Q: What does RPBE on rescaled r2SCAN geometries give for a freestanding 1.1 nm (100) film of CoSi (P213, #198) (20 atomic layers, both surfaces ending in Co/Si, truncated 0.87 Å above the next Co/Si layer, ordered top-side N adsorbate layer, 5.2 × 10¹⁴ atoms/cm²) (remark: not checked against measurements)?
A: The adsorption energy per N atom relative to ½ N2 (negative = bound, no ZPE) is 0.47 eV.

Q: What does r2SCAN+rVV10 give for one N2 molecule in amorphous InGaZnO4 (at one cell's lowest site, centred 2.12 Å from the nearest atom of the undisturbed glass, closest contact N to Zn 2.06 Å, at rest) (remark: a learned potential made the glass; bonds of the glass change)?
A: The highest harmonic frequency of the guest (host atoms fixed) is 2430 1/cm, the 2nd highest harmonic frequency of the guest (host atoms fixed) is 310 1/cm, the ω_harm of the guest (3rd highest mode, fixed host) is 250 1/cm, the 4th highest harmonic frequency from the guest-only partial Hessian is 210 1/cm, the 5th highest harmonic frequency from the guest-only partial Hessian is 190 1/cm and the 6th highest harmonic frequency from the guest-only partial Hessian is 170 1/cm.

Task: estimate the r2SCAN ΔSCF on r2SCAN+rVV10 geometries result for an N atom (bonded to 2 C and Ta; one of 3 alike) of intact adsorbed Ta(NMe2)5 on Al2O3(0001) (α phase, clean surface) (adsorbate coverage of 0.73 per nm²) (remark: its lab check passed, but had no case like this; partly dissociated, with a bond stretched by over 18%; at best metastable, as a reacted form is lower).
Answer: BE(N 1s) relative to E_vac of the surface prior to adsorption (single-line experimental calibration) 403.70 eV

Q: What does LAK on r2SCAN geometries give for a Ga atom (bonded to 5 O; 3.76 Å from the defect) at an O vacancy holding one H (charge -1; as H on metal; the missing O was bonded to 2 In and 1 Ga; nearest metals In at 1.8 Å, In at 1.8 Å, Ga at 2.1 Å, In at 3.1 Å and Ga at 3.2 Å) in a-InGaZnO (In:Ga:Zn = 4:2:3) (remark: such values missed their lab check; a learned potential made the glass; it may ionize in a larger cell; metals trap two of the electrons, and in HSE06 such forms are almost never as stable as charge +1)?
A: The ⁷¹Ga quadrupole coupling C_Q (eQV_zz/h) is -18.1 MHz.

Task: estimate the PBEsol on HSE06 geometries result for the F_O–H_i center in zircon-type HfSiO4 (charge +1, spin 1/2, about C1 symmetry, nucleus: Si with 3 O at 1.60 to 1.61 Å and 1 F at 1.70 Å, 1.98 Å from the atom with the most spin) (remark: this charge is never the stable one).
Answer: local spin population from Voronoi analysis 0.019 electrons

Q: What does RPBE on r2SCAN geometries give for the Al PKA in AlF3 (α-AlF3, 6 F neighbours, 176-atom supercell at 0 K, PKA direction [1 -0.14 -0.86 -0.18], 22° from the closest bond direction, impact parameter 0.5 Å with the F atom 4.1 Å ahead, single trajectory at E_PKA = 56.3 eV) (remark: not checked against measurements)?
A: The total formation energy of the relaxed residual defects is 5.60 eV.

Q: What does RPBE//rev-vdW-DF2 give for Ni(CH2CHCH2)2 adsorbed on Si-terminated NiSi2(111) precovered with 5.2 CH2CHCH2 per nm² (1.15 nm² cell) (remark: the same calculation in rev-vdW-DF2 missed its lab check on clean surfaces; the surface itself rearranges; it may split as it lands; the layer has a lower arrangement that the search missed; the search may have missed a lower arrangement of the layer)?
A: The E_ad (negative = bound) is 0.32 eV.

Task: estimate the r2SCAN on HSE06 geometries result for Rh_i in GaN (charge 0, spin 1/2, about C1 symmetry, nucleus: N with 3 Ga at 1.85 to 2.10 Å and 1 Rh at 1.92 Å, 1.92 Å from the atom with the most spin) (remark: the sign means little, as η is near 1).
Answer: ¹⁴N NQCC -0.99 MHz

Task: estimate the ωB97X-D3(BJ) result for the product complex of the gas-phase ligand exchange Ni(dmap)2 + Si2H6 → NiH(dmap) + CH3N(CH3)CH2CH(CH3)OSiH2SiH3 (singlet; dmap: 1-dimethylamino-2-propoxide).
Answer: Si–O separation for the bond created by the reaction 1.65 Å and bond order (Mayer) of the Si–O bond formed on going from reactants to products 1.09

Q: What does rev-vdW-DF2 with HSE06 band edges give for Al_i in alpha-GeTe (μ_i = μ_i(pure element) for every species) (remark: a lower state may be missing; the guest may have taken a host atom's site; not checked against measurements)?
A: The midgap formation energy is 1.24 eV and the lowest-formation-energy charge state at midgap is -1 e.

Q: What does optB88-vdW on rev-vdW-DF2 geometries give for an ordered monolayer of the alkyne C20H38 (Si-H* + R-C≡CH → Si-CH=CHR*, R = octadecyl) on Si(110), with one H on each top Si atom (4.79 molecules per nm², 2 per cell) (remark: this kind of calculation missed its lab check; such changes were mostly too negative)?
A: The work function change upon coating (vacuum level shift, no band bending) is -0.96 eV.

Q: What does r2SCAN+rVV10 give for the reaction Sn-O + H2 → Sn-H + H-O of one molecule with one Sn-O bond in amorphous ZnSnO3 (at one 1.96 Å bond picked for a low product, with the attacked Sn bonded to 5 O, and the leaving O to 1 Sn and 2 Zn at angles of 110° and 112° to the bond) (remark: not checked against measurements; a learned potential made the glass; the search is unsure in glasses with a metal)?
A: The E(pre-reaction complex) − E(empty glass) − E(free molecule) is 0.60 eV.